- orthorhombic PtPd2Hf (Cmcm): DFT (r2SCAN) average Hf Bader charge 1.91 e, average Pd Bader charge -0.47 e, average Pt Bader charge -0.96 e
- hexagonal La3N2Cl (P63/mmc): DFT (r2SCAN) average La Bader charge 1.51 e, average N Bader charge -1.84 e, average Cl Bader charge -0.86 e
- orthorhombic CsBe4B3O9 (Pnma): DFT (r2SCAN) average Cs Bader charge 0.89 e, average Be Bader charge 1.76 e, average B Bader charge 2.42 e, average O Bader charge -1.69 e
- Pt(NH3)2Cl2 (P-1): r²SCAN+rVV10 average Pt Bader charge 0.66 e, average N Bader charge -1.08 e, average H Bader charge 0.44 e, average Cl Bader charge -0.58 e
- triclinic CuAg2PO4 (P1): DFT (r2SCAN) average Ag Bader charge 0.60 e, average Cu Bader charge 0.85 e, average P Bader charge 3.85 e, average O Bader charge -1.47 e
- monoclinic Ti6MgS12 (C2/m): DFT (r2SCAN) average Mg Bader charge 1.71 e, average Ti Bader charge 1.82 e, average S Bader charge -1.05 e
- rhombohedral Cu4Sr3KCl12 (R32): r²SCAN+U+rVV10 average K Bader charge 0.89 e, average Sr Bader charge 1.63 e, average Cu Bader charge 0.72 e, average Cl Bader charge -0.72 e
- orthorhombic Ca3SrSi4 (Pmm2): DFT (r2SCAN) average Sr Bader charge 1.27 e, average Ca Bader charge 1.34 e, average Si Bader charge -1.32 e
- triclinic Al3Cu3Ni2 (P-1): DFT (r2SCAN) average Ni Bader charge -1.45 e, average Cu Bader charge -0.78 e, average Al Bader charge 1.74 e
- cubic AuScGe (F-43m): DFT (r2SCAN) average Sc Bader charge 1.67 e, average Au Bader charge -1.41 e, average Ge Bader charge -0.25 e
- rhombohedral Ga8Pt6Mg (R-3): DFT (r2SCAN) average Mg Bader charge 1.63 e, average Pt Bader charge -1.25 e, average Ga Bader charge 0.73 e
- Ba3MgTc2O9 (P-3m1): DFT (r2SCAN) average Ba Bader charge 1.59 e, average Mg Bader charge 1.77 e, average Tc Bader charge 2.28 e, average O Bader charge -1.23 e